Simulation summary

[rev-vdW-DF2//r2SCAN+rVV10] Si0.5Ge0.5(100)-(2×1) slab with every dimer atom bonded to a single Cl, etch step (*Ge)(*GeCl)(*Si)SiCl → the surface without it + SiCl2(g) (SiCl2 leaving, with its neighbour's Cl), lateral cell area of 1.22 nm² (remark: not checked against measurements; one random arrangement of the alloy): ΔE to separated products, best site found = 3.58 eV
[ωB97M-V//r2SCAN+rVV10] methylated amorphous SiO2 with 2.8 Si-CH3/nm² and 1.4 OH/nm² (model of SiOCH), full inhibitor layer of butyltrihydroxysilane (bound by Si(nBu)(OH)3 → SiC4H11O3* + H*, opening a bond of the surface), 1.45 nm² surface unit cell, packing density 2.8 molecules/nm² (remark: r2SCAN+rVV10 missed its lab check on layers' densities and losses; one patch of a glass that a learned potential made; the slab may have a lower form): average energy change of the reaction per molecule = -1.65 eV, energy change on re-adsorption of the most loosely bound inhibitor molecule = -1.66 eV
[r2SCAN+rVV10 on rescaled PBEsol geometries] Ru (P63/mmc), [0001]-oriented step edge on the (10-10) face, monolayer-high step on the unreconstructed (6-1-50) vicinal surface, 14.8 Å wide terraces with closely spaced top two planes, PBEsol minimum-energy edge termination with 7-fold coordinated Ru as its least coordinated atom (remark: this method missed its lab check; run without spin, though a magnetic state lies lower): step energy per repeat unit along the edge = 1109 meV, ledge energy per unit length = 260.8 meV/Å
[LAK on r2SCAN geometries] amorphous In-Zn oxide (In:Zn = 5:1), In atom (bonded to 5 O; to 6 O without the defect; 2.71 Å from the defect) at an O vacancy holding one H (charge -1; as H on metal; the missing O was bonded to 3 In; nearest metals In at 1.9 Å, In at 2.0 Å, In at 2.4 Å, In at 2.7 Å and Zn at 4.0 Å) (remark: such values missed their lab check, which had only other elements; a learned potential made the glass; the structure isn't a minimum in HSE06; it may ionize in a larger cell; metals trap two of the electrons, and in HSE06 such forms are almost never as stable as charge +1): ¹¹⁵In nuclear quadrupole coupling constant (C_Q) = 230 MHz